Computed values

Q: What does r²SCAN on HSE06 geometries give for the complex formed by an indium-on-tin substitution and a gallium-on-tin substitution in rutile tin dioxide (charge -1, spin 1/2, about Cs symmetry, nucleus: O with 1 Ga at 2.13 Å, 1 Sn at 2.16 Å and 1 In at 2.28 Å, with the most spin) (remark: in a test radical the isotropic part was over 25% off the all-electron value)?
A: The ¹⁷O hyperfine coupling (A_xx + A_yy + A_zz)/3 is -95.0 MHz and the ¹⁷O anisotropic HFCC A_aniso (A∥ = A_iso + 2A_aniso) is -118 MHz.

Task: estimate the LAK on r²SCAN geometries result for a Ga atom (bonded to 4 O; 3.68 Å from the defect) at interstitial H (charge -1; as a hydroxyl; nearest metals Ga at 2.2 Å, Ga at 2.4 Å, In at 2.7 Å, In at 3.0 Å and Ga at 3.2 Å) in a-In-Ga-O (cation ratio In:Ga = 1:5) (remark: such values missed their lab check; a learned potential made the glass; metals trap two of the electrons, and in HSE06 such forms are almost never as stable as charge +1; includes a lasting rearrangement of the glass).
Answer: NQCC C_Q for Ga-71 16.0 MHz

Q: What does r²SCAN+rVV10//rev-vdW-DF2 give for the reaction Mo((CH3)3CN)2(N(CH3)2)2(NH3)* → Mo((CH3)3CN)2(N(CH3)2)2(NH2)* + H* on Mo/N-terminated β-Mo2N(001) (remark: this method puts whole depositions too far uphill; the program warned about an electronic state)?
A: The ΔE_r (each adsorbed species calculated separately) is 0.06 eV.

Q: What does ωB97M-V/SMD//B3LYP-D4 give for the splitting of the silicon–chlorine bond of Si(SiH3)3–Cl (a cluster mimicking silicon etched with a halogen) by HF2⁻ in water (no additional explicit waters, 1 M etchant, associative pathway) (remark: this method missed its lab check; with so few waters the separated reactants lie too high, so the etchant seems too reactive)?
A: The electronic energy of the entrance-channel complex relative to the separated-reactant asymptote is -12.5 kJ mol⁻¹, the relative electronic energy of the adduct intermediate (separated reactants set to zero) is -70.5 kJ mol⁻¹ and the product complex (PC) electronic energy relative to infinitely separated reactants is -81.5 kJ mol⁻¹.

Task: estimate the r²SCAN+rVV10 result for a parallel bilayer of CdI2-type ZnCl2 with its upper layer shifted 5/6 of the cell's long diagonal from AbC CaB stacking (labels start at the bottom plane, capital letters mark anions, AbC AbC stacking sits at 1/3) (remark: not checked against measurements).
Answer: ΔE_stack vs. AbC AbC 29.44 meV per unit cell and vdW gap d_vdW (atomic plane to atomic plane) 3.427 angstrom

Task: estimate the r2SCAN result for an O atom (bonded to 1 In, 2 Ga and 1 Zn; 2.66 Å from the defect) at an O vacancy holding one H (charge -1; as H on metal; the missing O was bonded to 2 In and 1 Zn; nearest metals In at 1.8 Å, In at 1.9 Å, Zn at 2.2 Å, Ga at 2.8 Å and Ga at 3.0 Å) in InGaZnO4 (amorphous) (remark: not checked against measurements; a learned potential made the glass; the structure isn't a minimum in HSE06; it may ionize in a larger cell; metals trap two of the electrons, and in HSE06 such forms are almost never as stable as charge +1; without the cell's charged background, about 0.2 eV higher per unit of positive charge; with the core hole its sign may differ).
Answer: initial-state O 1s core-level binding energy shift relative to the O average in the defect-free film 0.25 eV and initial-state chemical shift of the O 1s XPS binding energy from the same atom's defect-free value -0.30 eV

Q: What does r²SCAN+rVV10 give for an individual C atom on a suspended, defect-free single-layer h-BN membrane (at a site where it displaces an atom of the sheet) (remark: bonds of the sheet break open)?
A: The out-of-plane distance from the sheet's midplane is 0.46 angstrom, the off-center distance from the middle of the defect, parallel to the surface is 1.57 angstrom, the smallest separation between the guest carbon and any nitrogen atom of the host sheet is 1.35 angstrom and the smallest separation between the guest carbon and any boron atom of the host sheet is 1.55 angstrom.

Q: What does HSE06 give for Ge on Al's site next to a vacancy of N in wurtzite AlN in P63mc (charge +1, spin 1/2, about Cs symmetry, nucleus: N with 4 Al at 1.86 to 1.92 Å, 4.36 Å from the atom with the most spin, mean of 2 alike)?
A: The p-orbital spin population in the atom's PAW sphere is 0.015 electrons.

Task: estimate the harmonic transition-state theory on optB88-vdW//rev-vdW-DF2 result for the reaction RhCp(CO)2* → RhCp(CO)* + CO* on Rh(100) (remark: the same calculation in rev-vdW-DF2 missed its lab check on barriers).
Answer: log10 of the reactive uptake coefficient per gas-surface collision at T = 300 °C 0.0

Task: estimate the HSE06 on r²SCAN+rVV10 geometries result for Hf0.5Zr0.5O2:Sr (Pca2₁, 3.12% cation-site substitution, 1.56% of O sites vacant for charge balance) ((001) thin film, in-plane biaxial strain -2%, one Zr16Hf15SrO63 quasirandom supercell, homogeneous ferroelectric switching with the path passing through the tetragonal polymorph) (remark: not checked against measurements).
Answer: ferroelectric switching energy barrier 51.5 meV per formula unit

Q: What does RPBE//rev-vdW-DF2 give for the Al(N(CH3)2)2F* → Al(N(CH3)2)2* + F* step on Al-terminated ZrAl3(110) in the D0₂₃ (tI16) structure (remark: this method puts whole depositions too far uphill)?
A: The ΔE_r (each adsorbed species calculated separately) is 0.23 eV.

Task: estimate the r²SCAN+rVV10 result for the band of the antisymmetric Mo-O stretch of O bonded to Mo and Ni (one mode per cell) at the reacting site after the step MoO2Cl2 → MoO2Cl* + Cl* on bare Ni(111) (0.8 nm² cell) (remark: such values missed their lab check in r2SCAN+rVV10; the product may have lower forms).
Answer: harmonic frequency ω 804 cm⁻¹

Q: What does r²SCAN+rVV10 with HSE06 band edges give for a magnesium interstitial defect in cubic Al4Sb3As in P-43m (ordered phase of the alloy) (remark: a lower state may be missing; the guest may have taken a host atom's site; such peaks were too low in GaN)?
A: The free-to-bound emission peak (radiative hole capture, initial q = 0) is 0.63 eV.

Task: estimate the rev-vdW-DF2 result for an ordered monolayer of the thiol C11H24OS (R-SH → RS* + ½ H2, R = 11-hydroxyundecyl) on bare Ir(111) (4.49 molecules per nm², 2 per cell).
Answer: gauche defect count of the molecular tails 0 per cell, mean count of surface attachment bonds 2.5 per molecule and mean molecule–substrate sulfur–iridium bond distance 2.47 angstrom

Task: estimate the PBEsol on r²SCAN geometries result for a chromium interstitial defect in cubic trimolybdenum silicide in Pm-3n (remark: not checked against measurements).
Answer: solution energy of Cr relative to bulk Cr 5.83 eV

Task: estimate the RPBE result for Ar at the Σ19 (116) symmetric tilt grain boundary about [1-10] in bcc Mo (one impurity atom per 0.61 nm²) (remark: the same calculation in r2SCAN missed its lab check).
Answer: minimum segregation energy over all sites, relative to a substitutional site in bulk Mo (negative if bound) -2.65 eV

Task: estimate the ωB97M-V//ωB97X-D3(BJ) result for the gas-phase ligand exchange WCl6 + GeH4 → WHCl5 + GeH3Cl (remark: not checked against measurements; part of the path wasn't followed, so the barrier may be higher).
Answer: enthalpy of the singlet transition state relative to the separated reactants at 298 K 90.5 kJ mol⁻¹

Q: What does r²SCAN-D4 on a saddle from the learned potential OrbMol-v2 give for the gas-phase ligand exchange Co(Me-amd)2 + SiH2Cl2 → Co(Me-amd)Cl + SiH2ClN(C(CH3)(NCH3))(CH3) (Me-amd: N,N'-dimethylacetamidinate) (remark: not checked against measurements; DFT didn't confirm this saddle)?
A: The transition-state electronic energy relative to the separated reactants (quartet path, step 1 of 2) is -22.5 kJ/mol.

Q: What does TASK on r²SCAN+rVV10 geometries give for 2H-MoS2 (P63/mmc) with Re on 4.17% of the Mo sites (7.7×10²⁰ cm⁻³) (bulk layered crystal, periodic array of neutral dopants, at the undoped r2SCAN+rVV10 lattice, no spin-orbit coupling) (remark: the same calculation in HSE06 missed its lab check; the band edge that is followed isn't the host's outermost in this method)?
A: The calculated band gap change of the undoped host at the same electron concentration in a jellium background is -0.008 eV.

Q: What does r2SCAN give for a Ga atom (neighbours O at 1.82, 1.86 and 1.90 Å; H at 1.53 Å; nearest metal In at 3.00 Å; 1.53 Å from the defect) at an O vacancy holding one H (charge -1; as H on metal; the missing O was bonded to 2 In and 2 Ga; nearest metals In at 1.6 Å, In at 2.0 Å, Ga at 2.2 Å, Ga at 3.0 Å and Ga at 3.3 Å) in a-In-Ga-O (cation ratio In:Ga = 2:1) (remark: not checked against measurements; a learned potential made the glass; it may ionize in a larger cell; metals trap two of the electrons, and in HSE06 such forms are almost never as stable as charge +1; includes a lasting rearrangement of the glass; without the cell's charged background, about 0.2 eV higher per unit of positive charge; with the core hole its sign may differ)?
A: The initial-state Ga 1s core-level binding energy shift relative to the Ga average in the defect-free film is -0.26 eV and the initial-state chemical shift of the Ga 1s XPS binding energy from the same atom's defect-free value is -0.22 eV.

Task: estimate the ωB97M-V//ωB97X-D3(BJ) result for the reactant complex of the gas-phase ligand exchange Cu(acac)2 + SiH2I2 → Cu(acac)I + SiH2IOC(CH3)(CHC(CH3)(O)) (doublet; acac: acetylacetonate) (remark: not checked against measurements).
Answer: relative enthalpy at 298 K (vs. separated reactants) -29.0 kJ mol⁻¹

Q: What does r²SCAN+rVV10 give for a top Al atom (originally bonded to 3 F and 3 O) carrying 2 H (the surface has 2 F fewer) on fluorinated alpha-Al2O3(0001), 10.2 F/nm² (reconstructed surface, 1.37 nm² cell) (remark: a state may be metastable; the surface has many rebuilt forms, and lower ones may exist)?
A: The outward displacement Δz of the aluminum atom is -0.50 angstrom.

Task: estimate the r²SCAN-D4//ωB97X-D3(BJ) result for the gas-phase ion-pair formation e⁻ + Mg(OiPr)2 → Mg(OiPr)⁻ + OiPr⁺ (rearranged) + e⁻ (remark: not checked against measurements).
Answer: minimum energy thermochemically required for the reaction at 0 K 8.39 eV

Q: What does PBEsol on HSE06 geometries give for Ba on Hf's site next to W on Hf's site in monoclinic HfO2 in P21/c (charge -2, spin 1, about C1 symmetry, nucleus: W with 7 O at 1.94 to 2.27 Å, part of the defect and with the most spin)?
A: The atomic spin population (Voronoi partitioning) is 1.317 electrons.

Task: estimate the transition-state theory on RPBE with r²SCAN+rVV10's prefactor result for a lone In adatom on stepped Ag(111) at the B step (triangular microfacet) (remark: the same calculation in r2SCAN+rVV10 missed its lab check on barriers; the prefactor is assumed, and may be tenfold off).
Answer: per-path rate constant for interlayer exchange down the step at 25 °C 2e+10 s⁻¹ and per-path rate constant for interlayer exchange down the step at 100 °C 4.3e+10 s⁻¹

Q: What does harmonic transition-state theory on r²SCAN+rVV10//rev-vdW-DF2 give for the reaction cyclo[CH2CHCHCH2CHCHCHCH]* → cyclo[CCH2CHCHCHCHCH2CH]* + H* on Al/Cu-terminated θ-CuAl2(101) (remark: the same calculation in rev-vdW-DF2 missed its lab check on barriers; the surface itself rearranges)?
A: The log10(k_1/s⁻¹), forward step, T = 200 °C is 2.5, the log10(k_1/s⁻¹), forward step, T = 300 °C is 4.3, the log10(k_1/s⁻¹), forward step, T = 400 °C is 5.6 and the log10(k_rev/s⁻¹) at 300 °C, per site at unit coverages is 2.4.

Q: What does r2SCAN give for a Ga atom (bonded to 4 O; 3.57 Å from the defect) at an O vacancy (charge +2; the missing O was bonded to 4 Zn; nearest metals Zn at 2.0 Å, Zn at 2.2 Å, Zn at 2.6 Å, Zn at 2.9 Å and Zn at 3.3 Å) in a-Ga-Zn-O (cation ratio Ga:Zn = 1:5) (remark: such values missed their lab check; a learned potential made the glass)?
A: The NQCC C_Q for Ga-71 is 15.1 MHz and the asymmetry parameter of the nuclear quadrupole interaction is 0.75.

Q: What does HSE06 on r²SCAN geometries give for a Ga atom (bonded to 5 O; 3.56 Å from the defect) at an O vacancy (charge +2; the missing O was bonded to 1 In, 2 Ga and 1 Zn; nearest metals Zn at 2.2 Å, Ga at 2.3 Å, Ga at 2.3 Å, In at 2.5 Å and Ga at 3.3 Å) in amorphous In-Ga-Zn oxide (In:Ga:Zn = 2:3:1) (remark: such values missed their lab check; a learned potential made the glass; includes a lasting rearrangement of the glass)?
A: The NQCC C_Q for Ga-71 is -8.4 MHz.

Q: What does r²SCAN on r²SCAN+rVV10 geometries give for the reaction Si-O + CH3OH → Si-OCH3 + H-O of one molecule with one Si-O bond in amorphous SiO2 (OH/Si = 1/6, modeled as Si36O75H6) (mean from a sample of 3 typical bonds) (remark: barely checked against measurements; the glass is a bond-switching model; probably about 0.2 eV too low, to judge by coupled cluster on molecules; at some sites a higher saddle may lie on the way)?
A: The barrier to reaction from the molecule's energetically most favourable state beside the bond is 1.93 eV.

Task: estimate the PBEsol + harmonic transition-state theory on rescaled r²SCAN geometries and vibrations result for one argon atom introduced into the amorphous Ti37Al27C36 structure (neglecting quantum-mechanical tunneling, mean for the set of cells) (remark: not checked against measurements; a site's energy may be too low, if the glass itself settled; a saddle's energy may be too low, if the glass itself settled; a most stable site has a host atom moved to another place, and a lower one may have been missed; an unconverged hop may be higher; mostly host atoms move at a saddle, so the prefactor is poor; leaves out a cell with no converged saddle; for H in metallic glasses such barriers are mostly above the measured ones; a learned potential made the glass; may be off by several orders of magnitude).
Answer: log10 diffusivity (m²/s, 25 °C) -56.3, log10 diffusivity (m²/s, 100 °C) -46.5 and log10 diffusivity (m²/s, 400 °C) -29.0

Q: What does r²SCAN ΔSCF give for an O atom (neighbours Zn at 1.95 Å (which has 4 O), Zn at 2.04 Å (4 O), In at 2.13 Å (5 O), In at 2.39 Å (3 O); 3.52 Å from the defect) at an O vacancy holding one H (charge -1; as H on metal; the missing O was bonded to 2 In and 2 Zn; nearest metals Zn at 1.9 Å, In at 2.1 Å, Zn at 2.4 Å, In at 2.5 Å and Zn at 2.9 Å) in a-In-Zn-O (cation ratio In:Zn = 1:2) (remark: not checked against measurements; a learned potential made the glass; it may ionize in a larger cell; metals trap two of the electrons, and in HSE06 such forms are almost never as stable as charge +1; includes a lasting rearrangement of the glass; without the cell's charged background, about 0.2 eV higher per unit of positive charge)?
A: The ΔBE(O 1s) relative to the O mean in the defect-free film is -0.21 eV.

Q: What does r²SCAN+rVV10 give for (Zn, W) co-doped monoclinic Hf0.5Zr0.5O2 (P21/c) with 6.25% Zn and 6.25% W on the cation sites (fully relaxed Hf14Zr14Zn2W2O64 supercell, one special quasi-random structure)?
A: The monoclinic angle is 99.1 deg and the volume per cation is 34.30 Å³.